HfZrAl2 (space group Amm2) / MS2 / mean density of states in a window of roughly ±0.2 eV centred on E_F 0.613 states/eV per atom / average v_F 4.529 10⁵ m/s
TiSi3C4 (space group R3m), at 4 GPa / RS-DDH / calculated smallest direct gap 2.274 eV
Nb₂GaC (niobium gallium carbide) (space group R-3m, rhombohedral) / optB86b-vdW / mean density of states in a window of roughly ±0.2 eV centred on E_F 0.450 states/eV per atom / average v_F 4.789 10⁵ m/s
GaAlAs₂ (space group P3m1, trigonal), +1.5% biaxial strain in the (0001) plane / r2SCAN0 / calculated smallest direct gap 2.240 eV